a single Ru adatom on Ru(0001) with a quarter monolayer of O; r2SCAN+rVV10 (remark: this method missed its lab check on metal adatoms; the adatom is metastable, as it's lower once it enters or rearranges the surface; the slab's magnetism may be an artefact; the added element's arrangement is assumed); E_ads (vs. isolated atom, negative = bound): -4.401 eV
diamond cubic Si (space group Fd3̄m), Nb at an interstitial site, lowest-energy configuration for each charge state; DD-r2SCAN; ΔV_rel (q = -1, EF = EV): 5.0 Å³; defect relaxation volume in charge state -1 at EF = E_CBM: 7.7 Å³; change in formation energy per unit tensile biaxial strain in the (001) plane for charge state -1 with the Fermi level at the valence band maximum: -39 meV/%; formation energy strain slope, uniaxial tension ∥ [110], q = -1, EF − E_VBM = 0: -18 meV/%
the gas-phase protolysis Al(CH3)2Cl + HI → Al(CH3)2I + HCl; transition-state theory with Eckart tunneling on PBE0-D3(BJ)//ωB97X-D3(BJ) (remark: the same calculation in ωB97M-V missed its lab check on rates); log₁₀[k∞(100 °C)/(cm³ molec⁻¹ s⁻¹)]: -11.6; log₁₀[k∞(200 °C)/(cm³ molec⁻¹ s⁻¹)]: -11.9; log₁₀[k∞(300 °C)/(cm³ molec⁻¹ s⁻¹)]: -12.1; log₁₀[k∞(400 °C)/(cm³ molec⁻¹ s⁻¹)]: -12.2
NH₂ on θ = 0.5 ML O (threefold hollows, 2×1) on W(110), adsorbed without dissociation, 0.88/nm²; RPBE; shortest N-W bond length between adsorbate and surface: 2.15 angstrom
SiBrCl3 adsorbed on Si-terminated C49-TiSi2(021) (axes a < c < b); r2SCAN+rVV10//rev-vdW-DF2 (remark: the same calculation in rev-vdW-DF2 missed its lab check on binding energies); Gibbs free energy change on adsorption (harmonic) at 200 °C and 10 Pa: 0.87 eV; Gibbs free energy change on adsorption (harmonic) at 300 °C and 10 Pa: 1.12 eV; Gibbs free energy change on adsorption (harmonic) at 400 °C and 10 Pa: 1.36 eV
O vacancy holding two H in amorphous InGaZnO₄, site-averaged value; HSE06 (relaxed in HSE06) (remark: a learned potential made the glass; not checked against measurements; a larger cell would probably lower r2SCAN's barrier at some sites); minimum activation barrier for one-step recombination of two metal-bound H into H₂ at charge 0: 1.31 eV
gaseous RhCl3, name: rhodium trichloride; B2GP-PLYP-D3(BJ)//ωB97X-D3(BJ) (remark: not checked against measurements; a ground state's spin is unsure; spin-contaminated); vertical first electron affinity: 2.84 eV
HfBe₂ (space group P6/mmm), after r2SCAN structural relaxation; PBEsol (remark: the lattice has imaginary phonons at 295 K in one or more functionals); average Fermi velocity: 5.08 ×10⁵ m/s
polar orthorhombic (Pca21) HfO2 with In on 3.12% of the cation sites and Nb on 3.12% of the cation sites, stress-free, one quasi-random Hf30InNbO64 cell, uniform polarization reversal with oxygen crossing the cation planes, through Pbcm; r²SCAN (remark: not checked against measurements); polarization switching barrier: 177.2 meV per formula unit; energy of the switched state relative to the initial state, with the dopant sites unchanged: 0.0 meV per formula unit; half of the polarisation reversal 2P_s along the c-axis: 69.5 μC cm⁻²
vacuum-separated ZrO₂ (101) slab containing 8 cation planes and constructed from the non-centrosymmetric orthorhombic structure (space group Pca2_1), polar axis [001], HF-covered surfaces (3 HF/37 Å² each); r2SCAN+rVV10 (remark: not checked against measurements; it may have no barrier to the lower form; only metastable); average bond distance in metal layer 1 counting from the positively polarised surface: 2.113 angstrom; average bond distance in metal layer 2 counting from the positively polarised surface: 2.151 angstrom; average bond distance in metal layer 3 counting from the positively polarised surface: 2.146 angstrom; average bond distance in metal layer 4 counting from the positively polarised surface: 2.130 angstrom; average bond distance in metal layer 5 counting from the positively polarised surface: 2.138 angstrom; average bond distance in metal layer 6 counting from the positively polarised surface: 2.124 angstrom
post-reaction complex for the gas-phase ligand metathesis Al(C₂H₅)₃ + Si₂H₆ → AlH(C₂H₅)₂ + CH₃CH₂SiH₂SiH₃, in the singlet electronic state; PW6B95-D3(BJ)//ωB97X-D3(BJ) (remark: not checked against measurements); enthalpy relative to the separated reactants at 298 K: -38.4 kJ/mol
OH-terminated amorphous HfO₂ (6.7 OH nm⁻²), reaction O-H* + Hf(MeCp)2Me(OMe) → O-Hf(MeCp)2(OMe)* + CH4 (Hf(MeCp)2Me(OMe) = methoxo(methyl)bis(methylcyclopentadienyl)hafnium) at a full inhibitor layer of butylphosphonic acid (bound by BuPO3H2 + OH* → PC4H10O3* + H2O; 3.3 per nm²), less one molecule per cell,, 1.19 nm² slab cell, gas phase at 10 Pa; transition-state theory on r2SCAN+rVV10 (remark: not checked against measurements; a product has no bond to the surface, and might desorb; a surface atom is drawn up, over an unknown barrier; an unconfirmed saddle; one patch of a glass that a learned potential made; the separated products may be too high; with estimated vibrations); log10 of net reaction events per site per second at 150 °C, disregarding competing reactions: -0.1; log10 of net reaction events per site per second at 250 °C, disregarding competing reactions: -0.7; log10 of net reaction events per site per second at 350 °C, disregarding competing reactions: -1.2
SiC (space group P63mc), As on C's site at the stacking fault (4,1) on (0001), 4H polytype, Zhdanov numbers counted towards the Si face, charge +1; PBEsol on rescaled r2SCAN geometries (VASP) (remark: not checked against measurements; uncertain by about 0.005 eV from the potential step across the fault); segregation energy (on the site nearest the fault plane, negative if bound, from the bulk's hexagonal site, from the side of the polar fault on which the guest's energy is lower): 0.108 eV; segregation energy (on the lowest site near the fault, negative if bound, from the bulk's hexagonal site, from the side of the polar fault on which the guest's energy is lower): 0.003 eV
chain-C6 adsorbed on Mo(110), chain-C6: a chain of bare carbon atoms; RPBE//rev-vdW-DF2 (remark: the same calculation in rev-vdW-DF2 missed its lab check); E_form using CH₄ gas and H₂ gas as references: 8.49 eV
HfN (space group Fm3̄m), cleavage along the (110) plane, interlayer spacing 1.60 Å at the cut, mixed Hf/N termination on both faces; r²SCAN (remark: r2SCAN probably overstates the clean faces' magnetism); traction at a rigid opening displacement of 0.15 Å: 23.9 GPa; traction at a rigid opening displacement of 0.3 Å: 37.2 GPa; traction at a rigid opening displacement of 0.45 Å: 43.0 GPa; traction at a rigid opening displacement of 0.55 Å: 43.9 GPa; traction at a rigid opening displacement of 0.6 Å: 43.7 GPa; traction at a rigid opening displacement of 0.8 Å: 40.2 GPa
single Ta-for-Ir substitution 4.4 Å under the mixed Al–Ir termination of IrAl(110); rev-vdW-DF2 (remark: this method missed its lab check on pure metals); E_sub (Ta replacing Ir, solid Ta and Ir as references): 2.89 eV
cleavage of hydrogen from surface-bound AlH(CH₃)₂, with Al(CH₃)₂ and H both staying adsorbed, on Al₃Ta(110) terminated by aluminum; harmonic transition-state theory on optB88-vdW//rev-vdW-DF2 (remark: the same calculation in rev-vdW-DF2 missed its lab check on barriers); 200 °C forward rate constant, log10(k/s⁻¹): 7.4; 300 °C forward rate constant, log10(k/s⁻¹): 8.6; 400 °C forward rate constant, log10(k/s⁻¹): 9.5; log10 of the reactive sticking coefficient at 300 °C: 0.0
TiN (space group Fm3̄m), compressive loading in the [110] direction, uniaxial stress state; r²SCAN; ε_trans (⊥ load, ⊥ [001]) at ε_axial = −12%: 5.1 %; ε_trans (⊥ load, ⊥ [001]) at ε_axial = −14%: 6.3 %; ε_trans (⊥ load, ⊥ [001]) at ε_axial = −16%: 7.8 %; ε_trans (⊥ load, ⊥ [001]) at ε_axial = −18%: 9.8 %
LiRhGa2 (space group Fm-3m), r2SCAN structure; HSE06 + Boltzmann transport with a constant mean free path (remark: not checked against measurements); Δρ⊥/ρ0 (orbital, averaged over three axes, Bλ = 100 T·nm): 0.42 %; Δρ⊥/ρ0 (orbital, averaged over three axes, Bλ = 1000 T·nm): 14 %; orbital Δρ/ρ (B ∥ I, three-axis average, Bℓ = 100 T nm): 0.24 %; orbital Δρ/ρ (B ∥ I, three-axis average, Bℓ = 1000 T nm): 9.6 %
all-amorphous ZrO₂-on-Al₂O₃ stack, O atom (bonded to 1 Al at 1.82 Å and 2 Zr at 2.05 to 2.18 Å; 1.7 Å from the defect's centre; 1.3 Å into the amorphous ZrO2 from the interface) at an O vacancy (charge +1; spin moment 1 μB; 1.7 Å into the amorphous ZrO2 from the interface) in a stack; PBEsol ΔSCF on HSE06 geometries (remark: atoms' shifts narrowly missed their lab check; one small model of the interface; includes a wider rearrangement of the stack; the carrier is trapped on other atoms nearby); O 1s chemical shift due to initial-state effects, relative to the same atom in the defect-free system: -0.05 eV; O 1s chemical shift due to final-state effects, relative to the same atom in the defect-free system: -0.15 eV
AlSb (space group F4̄3m), Ta at an interstitial site; r2SCAN+rVV10; tantalum Bader net charge at a total defect charge of +2: 0.51 e; tantalum Bader net charge at a total defect charge of +1: 0.17 e; tantalum Bader net charge at a total defect charge of 0: -0.08 e; tantalum Bader net charge at a total defect charge of -1: -0.35 e
bare (110) face of RuO₂, surface Ru atom (bonded to 6 O; 1.1 Å below the surface's top heavy atom; one of 6 alike); RPBE ΔSCF on r2SCAN+rVV10 geometries; Ru 3d5/2 BE shift from the substrate signal: 0.25 eV
wurtzite GaN, N self-interstitial, total magnetization (μB): 2 for q = +1, 1 for q = 0; DD-r2SCAN (remark: such values missed their lab check); vertical emission energy for radiative capture of an electron by the defect in charge state +1: 0.53 eV; vertical defect-to-conduction-band transition energy, initial charge 0: 2.46 eV; vertical transition energy for radiative hole capture, initial charge state 0: 1.23 eV; vertical photoionisation energy for hole release from charge state +1: 3.16 eV
R3m InGaZnO₄ with Nb substituted for 6.25% of the Zn atoms (7.7×10²⁰ cm⁻³), crystal with separate Ga and Zn layers, neutral dopants in a periodic supercell, undoped r2SCAN lattice parameters, without SOC; r²SCAN (remark: not checked against measurements; dopant states pin the Fermi level, so the carrier count is an estimate); mean energy of the second-lowest majority-spin Nb d level in the conduction band (above the valence band edge): 4.95 eV; bottom of the second-lowest majority-spin Nb d level in the conduction band (above the valence band edge): 4.89 eV; top of the second-lowest majority-spin Nb d level in the conduction band (above the valence band edge): 5.01 eV; filling of the second-lowest majority-spin Nb d level in the conduction band: 0.0 %; share on Nb of the second-lowest majority-spin Nb d level in the conduction band: 55 %